Calculated properties

r2SCAN+rVV10 with independent particles and HSE06's gap, at 589 nm gives calcium cyanamide (space group R-3m) a birefringence Δn at 589 nm for a photon energy below the direct gap of 0.603 and a sub-direct-gap refractive index n(589 nm) of 1.87. r²SCAN predicts that Mg3ZrN3F (space group Pm-3m) (temperature: 300) has a LTC in the direction of easiest heat flow at 300 K from the phonon Boltzmann equation at the r2SCAN level of 14.40 W m-1 K-1, a lattice thermal conductivity along the least conductive direction at 300 K (BTE, r2SCAN) of 14.40 W m-1 K-1, a max/min LTC anisotropy at 300 K (DFT-r2SCAN + BTE) of 1.00, a directionally averaged lattice thermal conductivity κ_l at 300 K for a monoisotopic composition (Peierls–Boltzmann equation, r2SCAN) of 14.77 W m-1 K-1, a mean relative phonon linewidth at 300 K (r2SCAN) of 2.8 % and a ratio of coherence conductivity κ_c to total lattice thermal conductivity κ_L at 300 K (BTE with the r2SCAN functional) of 3 %.